Simulation summary

Compound, Space group, System, Method, Remark, Result
Pd₃Ni₃In₁₄, #160, "Pt-for-Ni substitution, 1 in 6", DFT (r2SCAN), -, electronic density of states near the Fermi level (within about 0.4 eV) 0.250 states/eV per atom
FrRbMnF6, F-43m, "(110) surface, 6.3 Å film", DFT (r2SCAN), -, max. atomic spin moment ms 2.565 Bohr magnetons
InAl₃As₃Sb, #6, "Sn-for-Al substitution (next to 4 As), 1 in 12", r²SCAN+D3(BJ)-ATM, -, energy of substitution 1.84 eV
TaV₃Pt₄, #42, -, DFT (PBEsol), -, volume per atom 14.4 Å^3/atom
Ba₂CaLaTe₄, #10, -, PET-OMAD-S (machine-learned potential), -, bulk modulus B 38 GPa
HfZr₂TiO₈, #12, "F-for-O substitution (next to 1 Hf and 2 Zr), 1 in 24", r²SCAN+D3(BJ)-ATM, -, total spin magnetic moment of the cell 1 Bohr magnetons; max. atomic spin moment ms 0.697 Bohr magnetons
La2NiN2, I4/mmm, "neutral Ni-on-N antisite, 25-atom cell", r²SCAN+rVV10, -, electronic density of states near the Fermi level (within about 0.4 eV) 0.304 states/eV per atom
HfNiGa(10-10), #189, 5.9 Å film, hybrid DFT (HSE06), -, work function φ 4.10 eV
KCrO₂ (potassium chromite), #194, "(11-20) surface plane, 7.6 Å film", DFT (LDA), not the ground state, electron affinity (EA) 1.55 eV
AgZnTe2, I-42d, "(110) surface, 6.6 Å film", PBEsol+D3, doubtful: it includes the strain energy of another functional's geometry, surface energy 0.57 J m-2
HfSn3O8, P2, "N substituting for O (site 4 of 4), 1 in 16", hybrid DFT (HSE06), -, energy of substitution 4.63 eV
Zr₆N₂O(001), #58, 14.6 Å film, DFT (PBEsol), -, surface energy 2.33 J m-2
PdAuSn₄, #123, "Sb-for-Sn substitution, 1 in 16", SOGGA11, doubtful: it includes the strain energy of another functional's geometry, energy of substitution 0.44 eV
Fe₂Co₂Al₇(010), #12, 11.1 Å film, hybrid DFT (HSE06), -, calculated energy gap 0.00 eV
Ta₃Bi₂S₆, #193, -, hybrid DFT (HSE06), -, electronic density of states near the Fermi level (within about 0.4 eV) 0.307 states/eV per atom
Ta2Si, I4/mcm, "Hf substituting for Ta, 1 in 16", DFT (PBEsol), -, energy of substitution -0.24 eV